crystal & space group & system & method & remark & result \\
\hline
Ca$_{3}$Pd$_{2}$AsP$_{2}$(001) & No. 63 & - & RPBE & on the CaPd side of (001), next to Pd & DFT-RPBE transition state energy for dissociative chemisorption of H$_{2}$ -0.01 eV \\
rhombohedral BiAlO$_{3}$ & - & - & DD-r2SCANH with spin-orbit coupling & - & calculated energy gap 4.3 eV \\
Mg$_{5}$Ta$_{3}$N$_{8}$ & No. 166 & - & r2SCAN+rVV10 & - & D$_{calc}$ 7.83 g cm⁻³; formation energy ΔE$_{cp}$ relative to the most competing phases 36 meV atom⁻¹; E$_{coh}$ per atom 5.89 eV atom⁻¹; D(E$_{F}$) 0.15 per eV per atom \\
Zr$_{7}$N$_{8}$ & No. 2 & H$_{\mathrm{i}}$ & DFT (r2SCAN) & in a cell of 15 atoms & H–host binding energy for a single guest atom -0.43 eV; effective volume of one added hydrogen atom 1.6 Å3 \\
SrMo$_{3}$Te$_{3}$ & No. 176 & - & r2SCAN+rVV10 & - & D$_{calc}$ 7.29 g cm⁻³; formation energy ΔE$_{cp}$ relative to the most competing phases 78 meV atom⁻¹; E$_{coh}$ per atom 4.59 eV atom⁻¹ \\
LuZrN$_{2}$(10-14) & No. 166 & - & DFT (r2SCAN) & on (10−14), O next to Lu, H to N & DFT-r2SCAN energy of side-by-side H$_{2}$O dissociation products -1.12 eV \\
Sr$_{3}$P$_{4}$(010) & No. 43 & - & r2SCAN+rVV10 & - & valence band maximum below the vacuum level 3.4 eV \\
kesterite-type Cu$_{2}$ZnSnS$_{4}$ & - & - & hybrid DFT (HSE06) & - & calculated energy gap 1.4 eV \\
Nb$_{5}$Ga$_{3}$(111) & No. 140 & - & DFT (r2SCAN) & - & workfunction 4.2 eV \\
Ba$_{4}$TbO(BO$_{3}$)$_{3}$ & No. 8 & - & DFT (r2SCAN) & - & ΔE$_{f}$ -3.1 eV atom⁻¹ \\
α-Y$_{2}$TiO$_{5}$ & - & - & r2SCAN+rVV10 & - & atomic volume 13 A^3/atom \\
Mn$_{2}$Fe$_{3}$Ga$_{3}$ & No. 12 & - & DFT (r2SCAN) & - & Wulff-shape surface energy Σγ_hkl A$_{hkl}$/ΣA_hkl 1.45 J m⁻²; flatness of the Wulff construction 1; elongation of the equilibrium morphology 1.07; equilibrium morphology sphericity 0.92; formation energy of a 5 nm nanoparticle 0.120 eV atom⁻¹ \\